Calculated properties

r2SCAN predicts that LiS₂Sb (P2₁/m) has a volumetric mass density of 3.39 g/cm3, an E_hull (compound itself excluded from the hull) of 49 meV/atom and an energy of cohesion of 3.25 eV per atom.
r2SCAN gives ytterbium cadmium germanide (YbCdGe) (P-62m) a volumetric mass density of 8.91 g/cm3, an E_hull (compound itself excluded from the hull) of -43 meV/atom, an energy of cohesion of 2.93 eV per atom and a density of states at the Fermi level of 0.15 per eV per atom.
r2SCAN+rVV10 predicts that Pb₂STe (R-3m) has a volumetric mass density of 7.95 g/cm3, an E_hull (compound itself excluded from the hull) of 23 meV/atom and an energy of cohesion of 3.50 eV per atom.
r2SCAN+rVV10 gives α-P₄S₄ a volumetric mass density of 2.26 g/cm3, an E_hull (compound itself excluded from the hull) of 24 meV/atom and an energy of cohesion of 3.47 eV per atom. In the lab, it shows a density of 2.22 g/cm³ (α, 290 K, monoclinic).
r2SCAN+rVV10 predicts that sodium indium telluride (NaInTe) (Cmcm) has a volumetric mass density of 4.69 g/cm3, an E_hull (compound itself excluded from the hull) of 7 meV/atom and an energy of cohesion of 2.80 eV per atom.
r2SCAN+rVV10 predicts that K2AgNbO4 (Amm2) has a volumetric mass density of 4.47 g/cm3, an E_hull (compound itself excluded from the hull) of 33 meV/atom and an energy of cohesion of 5.00 eV per atom.
r2SCAN gives intermetallic NaSr₂Pt₂ (Immm) a volumetric mass density of 7.56 g/cm3, an E_hull (compound itself excluded from the hull) of 65 meV/atom, an energy of cohesion of 3.86 eV per atom and a density of states at the Fermi level of 0.33 per eV per atom.
r2SCAN+rVV10 gives Sr2ThSn2As4 (P-3m1) a volumetric mass density of 6.16 g/cm3 and an energy of cohesion of 4.35 eV per atom.